{"formula": "HfZnN2", "sg": "I-42d", "case": "(110) facet, 9.9 Å slab", "xc": "EV93", "electron affinity [eV]": 2.4}
{"formula": "MnI2O6", "sg": "P2_1", "case": "nitrogen-for-oxygen substitution (site 6 of 6), 4.17% N-doped", "xc": "DFT-HSE06", "remark": "not the ground state", "calculated gap between the highest occupied and lowest unoccupied levels [eV]": 1.791, "total spin magnetic moment of the cell [μ_B]": 19, "maximum atom-resolved spin moment [μ_B]": 4.566}
{"formula": "Ba2RhAgN", "sg": "P4/mmm", "case": "O substituting for N, 1 in 6", "xc": "DFT-HSE06", "density of states N(E) averaged over approximately EF ± 0.4 eV [states/eV per atom]": 0.337}
{"formula": "Ni3SrSi2", "sg": "P6_3/mmc", "case": "neutral nickel antisite on the silicon site, 36-atom supercell, referenced to the pure elements", "xc": "MS-B86bl", "remark": "doubtful: it includes the strain energy of another functional's geometry", "formation energy E_f [eV]": 2.1}